Crystal; Space group; System; Functional; Remark; Computed bandgap energy [eV]; measured
Mg2CoCd3; R-3m; -; HSE03; -; 0.0; -
tetragonal SrPtSnSiGe; P4mm; superlattice period 1 + 1; HSEsol; -; 0.0; -
tetragonal barium molybdate; -; -; TASK; -; 4.9; optical gap 4.3 eV (scheelite, powder, solid-state synthesis at 900 C, crystallite size 154 nm, UV-Vis absorption)
tetragonal Rb2MnBr4; I4/mmm; -; DD-r2SCANH; not the ground state; 5.1; -
monoclinic ordered CaHf0.5Ti0.5Sb2; P2/m; superlattice period 1 + 1; GGA-PBEsol; -; 0.0; -
tetragonal CrRh3Zn2; P4/mmm; -; PBEsol+DMFT; -; 0.0; -
tetragonal Pd2AuZn; P4/mmm; -; HSE; -; 0.0; -
tetragonal LuTi2Ir2; I4/mmm; -; HSE; -; 0.0; -
cubic Co2GaGe; Fm-3m; -; HSE; -; 0.0; -
monoclinic U2BiSbTe2; P2_1/m; superlattice period 2 + 2; r²SCAN; -; 0.0; -
tetragonal Pd2Pt2CoNi; P4mm; superlattice period 1 + 1; HSE; -; 0.0; -
cubic IrPtAl2; Fm-3m; superlattice period 1 + 1; LDA; -; 0.0; -